| formula | symmetry | functional | remark | conduction-band effective mass [m0] |
|---|---|---|---|---|
| Al1 Cl6 Cr1 | No. 148 | mBJ | - | 1.56 |
| AgSnGaF6 | P312 | HSE06 | - | 0.59 |
| Ba2Sc2Ag2SeS5 | Cm | r²SCAN+SOC | - | 0.56 |
| CsZnAs | P-6m2 | rMGGAC | - | 0.18 |
| Ga2 Si1 Te1 | No. 122 | r2SCAN | doubtful | 0.17 |
| Al6 As7 Ga1 | No. 160 | LDA | - | 0.11 |
| Ca1 O6 Sn1 W1 | No. 149 | HSE06 | - | 0.75 |
| Ba3 O7 Ti2 | No. 139 | MGGAC | - | 0.70 |